Calculated properties

a free-standing (110) film of 8 cation layers cut from monoclinic (P21/c) ZrO2 (at +1.5% biaxial strain, bare) was studied in r2SCAN on r2SCAN+rVV10 geometries (remark: not checked against measurements), where its surface formation energy (mean of both faces, relative to the equally strained crystal) equals 1.44 J m-2, its E − E$_{bulk}$(monoclinic P21/c, unstrained) equals 455.3 meV per cation, its energy of the corresponding bulk at the same strain with respect to unstrained monoclinic (P21/c) bulk equals 8.5 meV per cation and its unsigned vacuum potential jump ΔV$_{vac}$ between opposite faces equals 0.00 eV. Within r2SCAN on r2SCAN+rVV10 geometries, a slab model of the orthorhombic Pca21 HfO$_2$ (101) surface (free-standing, 4 cation layers) (polarization along c, 1 OH⁻ adsorbed on the positive surface and 1 H⁺ on the negative surface per 36 Å² cell) (remark: not checked against measurements) is found to have a surface formation energy (mean of both faces, relative to the crystal and free H2O at 0 K) of 1.31 J m-2, an energy with respect to the bulk monoclinic (P21/c) phase and isolated H$_2$O at 0 K of 804.2 meV per cation, an E(parent bulk) − E(monoclinic P21/c bulk) of 61.7 meV per cation and a H$_2$O adsorption energy per pair of charges placed on the faces, relative to the clean slab (negative if exothermic) of -2.902 eV. Within HSE06 on r2SCAN+rVV10 geometries, a slab model of the orthorhombic Pca21 Hf$_{0.5}$Zr$_{0.5}$O$_2$ (010) surface (free-standing, 4 cation layers) (polar direction c, Hf/Zr/Hf/Zr plane sequence, each surface loses 2 O per 27 Å² cell and gains 2 F per O lost) (remark: not checked against measurements; it may have no barrier to the lower form; only metastable) is found to have a surface formation energy (mean of both faces, relative to the crystal and free HF and H2O at 0 K) of -0.89 J m-2, a ΔE vs. bulk m-phase (P21/c) and free HF and H$_2$O at 0 K of -301.4 meV per cation, an E$_{sub}$ per substitution of 2 F for one O on the pristine slab, using HF and producing H$_2$O (negative when energetically favoured) of -2.236 eV, an unsigned vacuum potential jump ΔV$_{vac}$ between opposite faces of 2.25 eV and an IP − IP_bare (each from the bulk valence band edge and averaged over both faces) of 1.30 eV.